crystal; case; functional; remark; result
gaseous Si(OH)(OEt); name: ethoxo(hydroxo)silicon; ωB97M-V//ωB97X-D3(BJ); -; lowest-energy spin multiplicity 1
an O vacancy with 2 N in place of 2 O beside it near the interface of amorphous HfO2 on amorphous In2O3; 2.4 Å into the amorphous In2O3 from interface 1; HISS; "one site in one model; a metastable level in HSE06; the glass itself may hold the carrier; a nearby site is lower; a lower state of another sort isn't counted; the same calculation in HSE06 missed its lab check"; (+2/+1) charge transition level above the VBM of amorphous In2O3 2.34 eV
ZnMe2 adsorbed on amorphous SiO2 with 4.1 OH per nm²; intact molecule, surface coverage 0.69 nm^-2; r2SCAN+rVV10; "this method missed its lab check; one small patch, and a learned potential made the glass; the surface is metastable, as it has a lower form"; E_ads (negative for stable adsorption) -0.65 eV
amorphous indium gallium zinc oxide with an atomic ratio of In:Ga:Zn = 5:1:6; O atom (neighbours Ga at 1.83 Å (which has 4 O), Zn at 2.05 Å (4 O), Zn at 2.08 Å (5 O), In at 2.25 Å (6 O)), no defects, quench #2, broadening = 1 eV, energy calibrated to expt. ZnO peak; LAK with a full core hole on r2SCAN geometries; "such values missed their lab check; a learned potential made the glass"; "oxygen K-edge photoabsorption onset (defined by σ reaching 0.25 Mb) 532.40 eV; normalized first moment of the O K-edge XAS spectrum over 528–548 eV 538.39 eV; location of the 1st of 2 maxima in the O K-edge absorption cross-section 534.6 eV; position of the 2nd of 2 oxygen K-edge absorption peaks 537.4 eV"
the gas-phase ligand exchange GeCl4 + Al(C2H5)3 → GeCl3CH2CH3 + Al(C2H5)2Cl; -; r2SCAN-D4//ωB97X-D3(BJ); not checked against measurements; enthalpy of activation at 298 K (singlet pathway, from separated reactants) 36.0 kJ/mol
AlBrCl3(ads) on Al3Ti(110) with Al termination; -; RPBE//rev-vdW-DF2; "the same calculation in rev-vdW-DF2 missed its lab check; some starts fell apart, so it may be short-lived"; formation energy w.r.t. Al(s) + HBr(g) + HCl(g) + H2(g) -4.73 eV
amorphous Ta2O5 with 4.7 OH per nm²; "tricarbonyl(trimethylenemethane)ruthenium adsorbed on a full inhibitor layer of trimethoxy(propyl)silane (bound by Si(nPr)(OMe)3 + H* → SiC5H13O2* + CH4O; 1.6 per nm²), 1.27 nm² cell, gas at 10 Pa"; transition-state theory on optB88-vdW//r2SCAN+rVV10; "not checked against measurements; one patch of a glass that a learned potential made; the slab has a lower form; with estimated vibrations"; log10 of the fractional coverage of physisorbed or chemisorbed intact molecules in equilibrium with the gas at 250 °C, not counting reactions -5.9
splitting of surface-bound N2H4 into surface-bound NH2NH and H on the ruthenium (0001) surface already carrying 1.9 cyclopentadienyl ligands per square nanometer; slab cell with a surface area of 1.59 nm²; harmonic transition-state theory on RPBE//rev-vdW-DF2; -; "200 °C forward rate constant, log10(k/s⁻¹) 7.9; 300 °C forward rate constant, log10(k/s⁻¹) 8.9; 400 °C forward rate constant, log10(k/s⁻¹) 9.6; log10(k_rev/s⁻¹) at 300 °C, per site at unit coverages 1.5"
gas-phase dissociative ionization e⁻ + SiEtCl2 → SiCl2 + C2H5⁺ + 2 e⁻; -; CCSD(T)//ωB97X-D3(BJ); not checked against measurements; 0 K thermochemical threshold energy 9.96 eV
clean Mo(110) surface; "band of the rock of CH2 bonded to C and S (mixed with the rock of CH3 bonded to C; one mode per cell) at the reacting site after the step EtSH → SEt* + H* (EtSH dissociates at a bond to H), 1.1 nm² per periodic cell"; r2SCAN+rVV10; "not checked against measurements; the product may have lower forms"; per-cell infrared absorption intensity for light polarized normal to the surface 0.0 km/mol
gas-phase reaction Ti(NH2)(NMe2)3 → Ti(NH2)(NMe2)2 + NMe2; -; PBE0-D3(BJ); not checked against measurements; "bond dissociation enthalpy at 298 K 309.0 kJ/mol; entropy change of the reaction at 298 K and 1 bar 191 J/(mol K)"
amorphous InGaZnO4 generated with a cooling rate of 270 K/ps; "In atom (bonded to 6 O; 3.98 Å from the defect) at interstitial H (charge -1; as H on metal; nearest metals Zn at 1.6 Å, Zn at 2.0 Å, In at 2.7 Å, Ga at 2.8 Å and Zn at 3.1 Å)"; HSE06 on r2SCAN geometries; "such values missed their lab check, which had only other elements; a learned potential made the glass; usually not the lowest form at this charge; includes a lasting rearrangement of the glass"; ¹¹⁵In C_Q -156 MHz
gaseous ZrCl3(OSiH3); name: trichloro(siloxo)zirconium; ωB97M-V//ωB97X-D3(BJ); -; "Cl 3p AO contribution to the ionized MO (vertical ionization) 37 %; O 2p AO contribution to the ionized MO (vertical ionization) 32 %; H 1s AO contribution to the ionized MO (vertical ionization) 22 %; Si 3p AO contribution to the ionized MO (vertical ionization) 6 %; root-mean-square orbital radius r_rms of the electron removed by vertical ionization 2.6 Å"
AsH3⁺ + BCl + 2e⁻ fragmentation channel of gas-phase BCl(AsH3) under electron impact; -; CCSD(T)//ωB97X-D3(BJ); "not checked against measurements; the neutral has a lower form"; 0 K thermochemical threshold energy 9.70 eV
the gas-phase dissociation AlCl3(NMe3) → AlCl2(NMe3) + Cl; -; ωB97M-V//ωB97X-D3(BJ); not checked against measurements; bond cleavage energy at 0 K 5.53 eV
wurtzite AlN with 4.17% Mg and 4.17% Si on the cation sublattice; no applied stress, one SQS realization with cell contents Al44Mg2Si2N48; HSE06; -; "ε_⊥^S (static, E ⊥ c) 7.78; static dielectric constant along c at fixed strain 9.19"